Calculated properties

r2SCAN meta-GGA gives RbKMg2F6 [Fm-3m] a volume of 12.9 Å³ per atom.

r2SCAN+rVV10 predicts that CsNb2Cl7 [P2/c] has a density of 3.65 g/cm³ and a cohesive energy of 4.15 eV/atom.

r2SCAN+rVV10 gives GaVF6 [R-3] (remark: the magnetic order is undecided) a largest atomic moment of 1.54 μB, a magnetisation of 0.25 T and a lead of parallel spins over the best other order of 0.0 meV per magnetic atom.

r2SCAN meta-GGA predicts that NiAs-type IrSn [P63/mmc] has a bulk modulus of 173 GPa.

HSEsol gives Be3P2 [P42/nmc] an energy of formation of -0.33 eV per atom.

r2SCAN meta-GGA predicts that Rh3CuGa2 [P-3m1] has an energy of formation of -0.56 eV per atom.

r2SCAN meta-GGA predicts that Na15U2P3 [R-3m] has a calculated band gap of 0.00 eV.

r2SCAN meta-GGA gives Lu2Co17 [P63/mmc] a volume of 12.3 Å³ per atom.

r2SCAN+rVV10 predicts that Ac6IrI10 [P-1] has a volume of 45.5 Å³ per atom.

r2SCAN with independent particles and r2SCAN's gap, where absorption reaches 1 per μm predicts that La2YMn3P3O3 [Pmmn] (gap: own, wavelength: 589, thickness: 500) (remark: by direct transitions alone, 0.34 eV above the indirect gap) has a photon energy at which absorption reaches 1 per μm of 1.20 eV.

DFT (PBE) predicts that CsCu2VS4 [Ama2] has a net moment of 0.00 μB per atom.

r2SCAN+rVV10 gives CsBe4SbAs2 [P4/mmm] an energy of formation of -0.23 eV per atom.

r2SCAN meta-GGA predicts that LaRh2P2 [P4/nmm] has an energy of formation of -1.23 eV per atom.

r2SCAN+rVV10 predicts that MnS2 [P-3m1] (remark: the magnetic order is undecided) has a largest atomic moment of 3.00 μB, a magnetisation of 0.64 T and a lead of parallel spins over the best other order of 0.0 meV per magnetic atom. In experiments on MnS2 (Pa-3), the ordered moment is 5 μB (for Mn, 4.2 K).

r2SCAN meta-GGA gives stannite CuZn2InS4 a volume of 20.4 Å³ per atom.

r2SCAN with spin-orbit coupling in second variation gives AcMnGe [P4/nmm] an orbital moment of the most magnetic atom in r2SCAN of -0.009 μB.